With r2SCAN+rVV10, we obtain for layered hexagonal AlN alloyed with Zn and Ti (8.33% and 8.33% of the cation sublattice, respectively), flat layers imposed (ε_xx = ε_yy = 0% referred to the wurtzite phase's (0001) plane, one SQS realization, Al40Zn4Ti4N48) (remark: not checked against measurements) a lattice parameter a of 3.137 Å and a c of 4.460 Å. Calculations on a Ga atom (bonded to 5 O at 1.84 to 2.04 Å) in amorphous In-Ga oxide (In:Ga = 1:1) (defect-free, quenched sample 7) with r2SCAN with semicore states (remark: such values missed their lab check; a learned potential made the glass) yield a ⁷¹Ga quadrupolar coupling constant C_Q of 7.7 MHz. With HISS + transition-state theory with r2SCAN prefactors, we obtain for interstitial hydrogen in amorphous indium gallium tin oxide (In:Ga:Sn = 4:1:1) (independent structural model 3 with 155 atoms) (remark: a learned potential made the glass; the activation energy is too high, to judge by measurements on In-Ga-Zn oxides) a common logarithm of the defect's diffusion coefficient in cm² s⁻¹, charge state +1, 100 °C of -19.9, a common logarithm of the defect's diffusion coefficient in cm² s⁻¹, charge state +1, 200 °C of -16.0, a common logarithm of the defect's diffusion coefficient in cm² s⁻¹, charge state +1, 300 °C of -13.4 and a common logarithm of the defect's diffusion coefficient in cm² s⁻¹, charge state +1, 400 °C of -11.6. With r²SCAN, we obtain for Au impurity in RhSi (Pnma) (chemical-potential range limited by precipitation of the pure elements or by vacancies forming spontaneously, without other compounds as competing phases) (remark: not checked against measurements) an equilibrium interstitial diffusion activation energy Q in the Rh-rich limit, measured from its lowest-energy site of 3.09 eV and an equilibrium interstitial diffusion activation energy Q in the Si-rich limit, measured from its lowest-energy site of 4.68 eV. Calculations on an isolated Fe adatom on H-passivated Si(111) with one H per top-layer Si atom (with any surface reaction taken into account) with HSE06+D3(BJ)//r2SCAN+rVV10 (remark: the same calculation in r2SCAN+rVV10 missed its lab check; an atom lies within the surface; it reacts with the surface, and a lower structure may well be missing) yield an energy released on adsorbing a free atom from vacuum (positive if exothermic) of 2.09 eV. Calculations on a defect pair of hafnium substituting for aluminum and zinc substituting for aluminum (Hf_{Al}–Zn_{Al}) in alpha-Al2O3 (R-3c) (global-minimum configuration found for each charge state) with HSE06 (remark: the supercell may bias an open shell's anisotropy; not checked against measurements) yield a lowest eigenvalue of the elastic dipole tensor in charge state +1, with the Fermi level at the VBM (positive for lattice expansion) of 20.2 eV, an intermediate principal value of the elastic dipole tensor (positive = expansive) for charge state +1, Fermi level at the VBM of 24.8 eV and a most positive principal value of the elastic dipole tensor for charge state +1, Fermi level pinned at the VBM (positive for an expansive defect) of 26.9 eV. Calculations on the activated complex of the gas-phase oxygen transfer RhH(PF3)3 + N2O → RhH(O)(PF3)3 + N2 (triplet channel, reaction step 2 of 2) with ωB97X-D3(BJ) yield an absolute frequency of the imaginary mode of 647 cm-1, a net Hirshfeld charge on the first reactant moiety of 0.38 e and an excess of spin-up over spin-down electrons on the first reactant's atoms of 1.00. Calculations on α-PbO2-type TiO2 with 1 Ce for Ti in 16 formula units (stress-free, space group C2) with r2SCAN+rVV10 (remark: not checked against measurements; the α-PbO2-type cell's phonons weren't tested) yield a mean titanium–ligand distance of 1.941 Å, a Ti effective coordination number of 5.5, a mean cerium–ligand distance of 2.199 Å and a Ce effective coordination number of 5.8.